HSE06 predicts that KOPRb$_{2}$S$_{3}$ (Cm, monoclinic) has a calculated band gap E$_{g}$ of 3.93 eV.
r²SCAN gives Nb2Pd3S8 (Pbam) a calculated Kane energy at the minimum direct band gap of 0.48 eV.
r²SCAN+rVV10 predicts that Cu2ZnSiTe4 (I-4) has a calculated direct gap E$_{g}$^dir of 0.91 eV. In the lab, Cu2ZnSiTe4 (stannite, I-42m) shows a band gap of 1.47 eV (300 K, direct).
HSE06 gives CsBrF4 (Immm) a calculated direct gap E$_{g}$^dir of 5.08 eV.